Simulation summary

Task: estimate the r2SCAN (on a learned potential's structures, which DFT didn't relax again where its forces were small, with any size correction from that potential's own relaxations) result for Sr3Hf2O7 (Ccce).
Answer: migration energy for vacancy-mediated O diffusion along the most favorable pathway 0.68 eV

Q: What does r2SCAN+D4 give for monoclinic GeSiSe3 (C2/m)?
A: The ρ_calc is 4.40 g cm⁻³ and the signed distance to the hull of all other phases (positive above) is 59 meV/atom.

Q: What does r2SCANh give for monoclinic Cd7ZrSb16 (C2)?
A: The net spin moment is 0.00 μ_B/atom.

Q: What does DFT (r2SCAN) give for tetragonal SnZnAg2S4 (I-42m)?
A: The ρ_calc is 4.78 g cm⁻³, the signed distance to the hull of all other phases (positive above) is 20 meV/atom and the atomisation energy per atom is 3.27 eV atom⁻¹.
When SnZnAg2S4 (pirquitasite, I-4) is measured, the density is 4.822 g/cm³ (X-ray density, natural mineral).

Task: estimate the DFT (r2SCAN) result for tetragonal Cu2SiO4 (I41/amd).
Answer: ρ_calc 4.94 g cm⁻³, signed distance to the hull of all other phases (positive above) 76 meV/atom and atomisation energy per atom 5.06 eV atom⁻¹

Task: estimate the r2SCAN+U result for pyrochlore Ti2Y2O7 (111).
Answer: surface energy per unit area 1.28 J/m2

Q: What does optB86b-vdW give for monoclinic ZrScSe6 (Pm)?
A: The mean atomic volume is 23.6 Å^3/atom.

Q: What does DFT (r2SCAN) give for tetragonal Ti4Sr3BaO12 (001) (P4/mmm)?
A: The energy change upon CO adsorption on a metal or metalloid ion is -0.48 eV.

Task: estimate the r2SCAN+U result for rhombohedral FeCuO3 (R-3).
Answer: bulk elastic modulus 209 GPa

Q: What does r2SCAN+rVV10 give for monoclinic Ca3Te2O6Br2 (C2/m)?
A: The net spin moment is 0.00 μ_B/atom.

Q: What does DFT (r2SCAN) give for monoclinic Ag2Ba2Te3 (C2/m) (remark: another defect is cheaper)?
A: The lowest formation energy of an AB + BA antisite defect pair is 1.43 eV.

Task: estimate the DFT (r2SCAN) result for cubic Al2Mg3Ge3O12 (Ia-3d).
Answer: formation energy -2.56 eV atom⁻¹